DFT (LDA) predicts that ilmenite CdSnO3 (R-3) has a volume per atom of 12.5 Å³ per atom. DFT (r2SCAN) predicts that Cu₂O (P4₃2₁2) has a formation energy of -0.34 eV atom⁻¹. Experiment gives Cu2O (cubic, Pn-3m) a formation enthalpy of -168.6 kJ/mol. DFT (r2SCAN) gives CSi₅ (I4̄m2) a DOS within ~0.2 eV of EF of 0.032 states/eV per atom. MACE-MPA-0 (machine-learned potential) gives PdAuCa₂ (P4/mmm) a formation energy of -0.74 eV atom⁻¹. hybrid DFT (HSE06) predicts that ZnMgCa₄O₆ (C2/m) has a volume per atom of 12.3 Å³ per atom. MACE-MPA-0 (machine-learned potential) gives Pt₂Ni₃Co (P3m1) a formation energy of 0.03 eV atom⁻¹. hybrid DFT (HSE06) predicts that Ag3TaS2Te2 (C2) has a volume per atom of 28.0 Å³ per atom. PET-MAD-S 1.6 (machine-learned potential) predicts that BiInBa (P3m1) has a formation energy of -0.76 eV atom⁻¹. DFT (PBEsol) gives cubic perovskite MoBaO₃ (Pm3̄m) (-3% strain applied along the [111] axis) a volume per atom of 12.8 Å³ per atom. DFT (PBEsol) gives LaTlTe₂ (R3m) a formation energy of -1.05 eV atom⁻¹. SevenNet-0 (machine-learned potential) gives Ta2V4C3 (P3m1) a bulk modulus B0 of 177 GPa. hybrid DFT (HSE06) gives Cu₃Co₆Nb₂Ta (Immm) a volume per atom of 12.1 Å³ per atom.